| crystal | symmetry | case | functional | remark | formation energy [eV] |
|---|---|---|---|---|---|
| Pt2Al3 | P-3m1 | neutral vacant Al site (11-fold site), Al-rich chemical potentials, 45 atoms per supercell, biaxial ε∥ = -0.8% in (0001) | DFT-PBEsol | - | 2.75 |
| WP2 | Cmc21 | neutral P vacancy (4-fold site), 36-atom cell, W-rich | DFT-PBEsol | - | 2.74 |
| ordered In2Te2.5S0.5 | Cm | neutral vacant Te site (site 2 of 3), vs. pure elements, 30 atoms/cell | PET-OMat-S (machine-learned potential) | - | 1.49 |
| marcasite-type RuP2 | Pnnm | neutral P interstitial, 24-atom cell, Ru-rich | LAK | doubtful: it includes the strain energy of another functional's geometry | 6.39 |
| Si2CGe | Pmm2 | neutral vacant C site (site 3 of 3), vs. pure elements, 32 atoms/cell | PET-OMat-S (machine-learned potential) | - | 1.87 |
| wurtzite cadmium sulphide | - | neutral vacant Cd site, 36-atom cell, Cd-rich growth conditions | PBE+D3(BJ) | doubtful: it includes the strain energy of another functional's geometry | 4.26 |
| BiSb3Te6 | Cm | neutral vacant Te site (site 2 of 6), vs. pure elements, 30 atoms/cell | PET-MAD-S 1.6 (machine-learned potential) | doubtful: it includes the strain energy of another functional's geometry | 1.23 |
| B2NAs | P-4m2 | neutral B vacancy, 32-atom cell, from the pure elements | PET-OMat-S (machine-learned potential) | - | -1.63 |